Compound  Symmetry  System  Method  Remark  Result
PbLiOI  C2/m  (010)-oriented surface, film 4.1 angstroms in thickness  HSE06@PBE  -  ionization energy 6.02 eV
ordered In$_{0.5}$Ga$_{0.5}$S$_{0.5}$Se$_{0.5}$  R3m  2D slab, 1L nanosheet  r2SCAN+D3(BJ)  doubtful  electron affinity 4.34 eV
InYN$_{2}$  P4/mmm  -  DFT-PBEsol  doubtful  density of states within about 0.2 eV of the Fermi level 0.026 states/eV per atom
VTiGe$_{4}$  F222  (110)-oriented surface, film 8.5 angstroms in thickness  DFT-PBEsol  -  mean distance to the nearest neighbour 2.522 Å; distance between the film's outermost nuclei 7.644 Å; shortest distance between two atoms 2.482 Å
NiPdSi$_{2}$  P2$_{1}$  (100)-oriented surface, film 13.4 angstroms in thickness  DFT-PBEsol  -  work function 4.93 eV
SnGeBi4Te8  C2/m  sheet, 1 layer  HSE06@PBE  -  ionization energy 5.12 eV
cubic perovskite RbZnF3  Pm-3m  neutral H interstitial, 35-atom cell, from the pure elements  DFT-r2SCAN  -  defect formation energy 3.70 eV
ordered MgBr$_{1.5}$I$_{0.5}$  P3m1  S replacing I ($\mathrm{S_{I}}$), 25% S substitution  PBE0  doubtful: a missing or small moment may come from starting with too little spin, or none  net spin moment of the cell 0.000 μB; largest spin moment on one atom 0.000 μB